Crystal, Symmetry, Case, Functional, Remark, Isotropic HFCC of magnesium-25 [MHz], Axial component b of the ²⁵Mg hyperfine tensor (A∥ = A_iso + 2b) [MHz]
bixbyite In₂O₃, -, "Mg substituting for In paired with Mg substituting for In, charge -1, spin 1/2, on the In site with 6 O at a mean 2.18 Å and the In site with 6 O at a mean 2.19 Å, about C1 symmetry, nucleus: Mg with 6 O at 2.10 to 2.18 Å, part of the defect, 2.1 Å from the atom with the most spin", DD-PBE0 on HSE06 geometries, this charge is never the stable one; the isotropic part lacks core polarization, 3.41, -0.25
periclase (MgO), -, "N substituting for O paired with Na substituting for Mg, charge -1, spin 1/2, about C4v symmetry, nucleus: Mg with 5 O at 2.09 to 2.14 Å and 1 N at 2.12 Å, 2.12 Å from the atom with the most spin, mean of 4 alike", PBEsol on HSE06 geometries, the isotropic part lacks core polarization, 3.49, -0.20
m-HfO₂, -, "Mg substituting for Hf paired with W substituting for Hf, charge -1, spin 1/2, about C1 symmetry, nucleus: Mg with 7 O at 2.04 to 2.46 Å, part of the defect, 3.19 Å from the atom with the most spin", PBEsol on HSE06 geometries, the isotropic part lacks core polarization, -2.26, -0.19
HfZrO4, Pc, "La on Hf's site next to Mg on Hf's site, polar orthorhombic phase, Hf and Zr in alternate (001) planes, charge 0, spin 1/2, about C1 symmetry, nucleus: Mg with 6 O at 2.00 to 2.27 Å, part of the defect, 3.09 Å from the atom with the most spin", DD-PBE0 on HSE06 geometries, "a lower, rearranged state exists; the isotropic part lacks core polarization", 0.28, -0.12
beta-Ga₂O₃, "C2/m, No. 12", "Mg substituting for Ga paired with Zn substituting for Ga, charge 0, spin 1, on the Ga site with 4 O at a mean 1.84 Å and the Ga site with 6 O at a mean 2.00 Å, about C1 symmetry, nucleus: Mg with 6 O at 2.01 to 2.13 Å, part of the defect, 2.07 Å from the atom with the most spin", HSE06, the ground state is unsure; the isotropic part lacks core polarization, 1.10, -0.14
zinc-blende InP, F-43m, "Mg on In's site next to a vacancy of P, charge +1, spin 1/2, about C3v symmetry, nucleus: Mg with 3 P at 2.46 Å, part of the defect, 4.65 Å from the atom with the most spin", HSE06, this charge is never the stable one; the isotropic part lacks core polarization, 0.15, -0.30
α-quartz SiO₂, "P3₂21, No. 154", "Ga substituting for Si paired with Mg substituting for Si, charge 0, spin 1/2, about C1 symmetry, nucleus: Mg with 4 O at 1.83 to 2.27 Å, part of the defect, 2.13 Å from the atom with the most spin", r²SCAN on HSE06 geometries, the isotropic part lacks core polarization, 1.98, -0.22
zinc-blende GaP, F-43m, "Mg on Ga's site next to a vacancy of P, charge -3, spin 1/2, about Cs symmetry, nucleus: Mg with 3 P at 2.59 to 2.64 Å and 3 Ga at 2.80 to 2.95 Å, part of the defect, 2.94 Å from the atom with the most spin", PBEsol on HSE06 geometries, the isotropic part lacks core polarization, -0.17, -0.56